r2SCAN-D4/SMD//B3LYP-D4 predicts that the aqueous cleavage of the Si-C bond of Si(OH)3-CH2SiH3 (a cluster model of SiC or SiCO) by F⁻ (4 further explicit waters, etchant at 1 mol/L, associative path) (remark: this method missed its lab check) has a ΔG‡(25 °C, largest rise from reactants or any earlier minimum) of 125.5 kJ/mol and a base-10 logarithm of the per-bond Eyring rate in s⁻¹ at 25 °C and an etchant concentration of 1 mol L⁻¹ of -9.2. PBE0-D3(BJ)/SMD//B3LYP-D4 predicts that aqueous Ge-Sn scission with HF as the etching species (GeH3-SnH3 cluster for GeSn) (with 3 extra explicit water molecules and 1 M etchant, via a direct route with no adduct, other than the lowest route identified) (remark: this method missed its lab check; rough, as a constrained structure stands in for a saddle) has a ΔG‡(25 °C, largest rise from reactants or any earlier minimum) of 148.0 kJ/mol. ωB97M-V/SMD//B3LYP-D4 predicts that HF2⁻ attack on a SiH3-GeH3 cluster representing SiGe with Si–Ge bond rupture in aqueous medium (microsolvated by 3 extra waters, 1 mol/L etchant, associative route) (remark: this method missed its lab check; ωB97M-V's barriers for Ge and SiGe are far above those from measured etch rates) has a ΔG‡(25 °C, largest rise from reactants or any earlier minimum) of 79.5 kJ/mol, a base-10 logarithm of the per-bond Eyring rate in s⁻¹ at 25 °C and an etchant concentration of 1 mol L⁻¹ of -1.1 and a log_10 of the second-order transition-state theory rate constant per bond in M⁻¹ s⁻¹ (25 °C, dilute limit) of -1.1. LC-ωPBE-D3(BJ)/SMD//B3LYP-D4 gives neutral aqueous hydrolysis of the Si-O bond in the HSQ model cluster SiH2(OSiH3)-OSiH3 (model with 3 extra explicit waters, reacting associatively in pure water) (remark: this method missed its lab check) a ΔG‡(25 °C, largest rise from reactants or any earlier minimum) of 73.3 kJ/mol and a per-bond log10 TST rate (rate in s⁻¹) in water alone at T = 25 °C of -0.1.